crystal  space group  case  theory  remark  result  experimental value
FeAs4(0 0 1) slab  C2/c, monoclinic  thickness t = 20.7 Å  PBE  doubtful: it includes the strain energy of another functional's geometry  surface formation energy 0.53 J m⁻²  -
InGaPSb  Pmm2  neutral Li interstitial, 32-atom cell, from the pure elements  r²SCAN  -  energy of formation -0.21 eV  -
Ti2HfMoC4  P2/m, monoclinic  neutral Hf-on-Mo antisite, 32-atom host supercell  PBE  -  N(E) within ~0.4 eV of EF 0.320 states/eV per atom  -
Lu2VAsO8  I-4m2, tetragonal  -  r2SCANh  -  theoretical electronic band gap 4.74 eV  -
L10 NiFe(1 1 0) slab  -  thickness t = 5.2 Å  PBEsol  -  work function φ 4.81 eV  -
Sn3PbO4  -  freestanding sheet  PBEsol  -  mean distance to the closest neighbouring atom 2.221 angstrom; vertical height h between the lowest and highest atoms 2.441 angstrom; a-axis length 5.406 angstrom; mean Pb–neighbor distance (4 nearest neighbors) 2.327 angstrom; mean Sn–neighbor distance (4 nearest neighbors) 2.221 angstrom  -
Fe4Co  C2/c, monoclinic  -  PBEsol  -  N(E) within ~0.2 eV of EF 1.304 states/eV per atom  -
InAlS3  R32, rhombohedral  Zn-on-In substitution, sublattice concentration 1/6  PBE+D3(BJ)  doubtful: it includes the strain energy of another functional's geometry  ΔE_sub 1.13 eV  -
In2CS(11-20) slab  P3m1, trigonal  thickness t = 7.6 Å  r2SCAN+SOC  doubtful: it includes the strain energy of another functional's geometry  surface formation energy 0.86 J m⁻²  -
strontium tungstate  C2/c, monoclinic  neutral W vacancy defect, 24-site supercell, all Δμ = 0 relative to the elemental phases  PBEsol  doubtful: it relaxed to a cell whose proportions differ from the given one's by over 8%  energy of formation 17.22 eV  -
Y2Sc3N5  I4/mmm, tetragonal  -  PBEsol  -  a-axis length 3.292 angstrom; lattice constant c 23.07 angstrom; crystal density 5.082 g/cm^3; mean distance to the closest neighbouring atom 2.234 angstrom; minimum nearest-neighbour distance 2.174 angstrom  -
Al6As2PSb3  Cm, monoclinic  -  r²SCAN  -  highest Gamma-point phonon wavenumber of the calculated cell 399.9 1/cm; mixing enthalpy with respect to R3m Al2AsSb and R3m Al2PSb -0.397 meV atom⁻¹  -
Hg3Te2Br2  I213, cubic  -  PBEsol  -  a-axis length 9.589 angstrom  a = 9.589 Å (cubic)
Cu3MgCd2P4  P-42m, tetragonal  -  LAK  doubtful: it includes the strain energy of another functional's geometry  mixing enthalpy with respect to P-43m Cu3Cd3P4 and P-43m Cu3Mg3P4 5.401 meV atom⁻¹  -
C14 Laves phase KAu2  P63/mmc  (10-10) surface, 10.0 Å film  PBE  -  mean distance to the closest neighbouring atom 3.022 angstrom; slab thickness between the outermost nuclei 9.129 angstrom; minimum nearest-neighbour distance 2.774 angstrom  -
AlB2P3  P3m1, trigonal  -  HSEsol  -  theoretical minimum direct band gap 2.224 eV  -